{"formula": "SnSiO4", "sg": "P21", "case": "+1% biaxial strain in the (010) plane, other dimensions held", "xc": "PBEsol", "electron band mass [m_0]": 0.54}